Calculated properties

Task: estimate the HISS result for a two-dimensional structure of TlLaI.
Answer: electron affinity χ 3.58 eV

Q: What does DFT-PBEsol give for the (100) surface of CdNiF4 (space group Cmmm) (10.4 Å film)?
A: The electron affinity χ is 6.65 eV.

Task: estimate the mBEEF result for Ge₄S₂SeTe(0 1 0) surface (space group No. 11) (9.8 Å slab).
Answer: electron affinity χ 4.27 eV

Task: estimate the DFT-r2SCAN result for Cs₂PoI₆(1 1 1) surface (space group No. 225) (13.5 Å slab).
Answer: electron affinity χ 4.08 eV

Task: estimate the HSEsol result for Bi₃CuO₆(1 1 0) surface (space group No. 10) (12.6 Å slab).
Answer: electron affinity χ 4.60 eV

Task: estimate the DFT-PBEsol result for the (100) surface of Mg2Cd3S5 (space group I-4m2) (6.1 Å film).
Answer: electron affinity χ 3.85 eV

Q: What does DFT-r2SCAN give for GaInAsSb(1 1 0) surface (space group No. 17) (8.6 Å slab)?
A: The electron affinity χ is 3.76 eV.

Task: estimate the GAM result for ZnCd₂Te₃(1 0 0) surface (space group No. 5) (13.5 Å slab).
Answer: electron affinity χ 3.83 eV

Q: What does DFT-r2SCAN give for P substituting for Se in a sheet of MoSSe (1 in 12)?
A: The electron affinity χ is 5.43 eV.

Q: What does DFT-PBEsol give for a sheet of SnS2?
A: The electron affinity χ is 5.20 eV.

Task: estimate the DFT-HSE06 result for BaLi₂As₂(1 0 0) surface (space group No. 139) (6.7 Å slab).
Answer: electron affinity χ 2.39 eV

Q: What does SOGGA give for NiY₂F₈(1 1 0) surface (space group No. 12) (5.5 Å slab)?
A: The electron affinity χ is 4.21 eV.